At the r²SCAN level, L12 Pd$_3$La (-3% biaxial strain in the (001) plane) (remark: doubtful) shows a mean density of states in a window of roughly ±0.2 eV centred on E$_F$ of 0.232 states/eV per atom.

According to PBE+D3(BJ), SnGe (space group F-43m) (remark: doubtful) has a mean density of states in a window of roughly ±0.2 eV centred on E$_F$ of 0.028 states/eV per atom.

At the BLYP level, MoHfN$_2$ (space group P$\bar{6}$m2) (+1.5% biaxial strain in the (0001) plane, other dimensions held) shows a mean density of states in a window of roughly ±0.2 eV centred on E$_F$ of 0.660 states/eV per atom and a mean magnitude of the group velocity on the Fermi surface of 2.797 10⁵ m/s.

At the TPSS level, Nb$_4$Ta$_2$C$_3$ (space group Cm) shows a mean density of states in a window of roughly ±0.2 eV centred on E$_F$ of 0.293 states/eV per atom.